Calculated properties

## interstitial O near SiO2 on polar GaN faces, 6.2 Å into the amorphous SiO2 from interface 1, the Ga face, (0001), of GaN against SiO2, bonded to 1 O + 1 Si at charge +1, bonded to 1 Ga + 1 Si at charge -2
HSE results
remark: one site in one model; its depth differs with its charge
net spin magnetic moment in charge state -2: 0.00 μ_B
length of the shortest bond formed by the O atom, with Si, charge state -2: 1.677 Å
intrinsic atomic orbital charge, O atom, q = -2: -0.86 e

## As dangling bond (backed by two Ga) with S in place of the As near the interface of Al2O3 on As-terminated GaAs(001), d = 0.7 Å into GaAs, interface 1: upper As-term. GaAs(001)/Al2O3
HSE results
remark: one site in one model
net spin magnetic moment in charge state 0: 0.00 μ_B
length of the shortest bond formed by the S atom, with Ga, charge state 0: 2.291 Å
intrinsic atomic orbital charge, S atom, q = 0: -0.40 e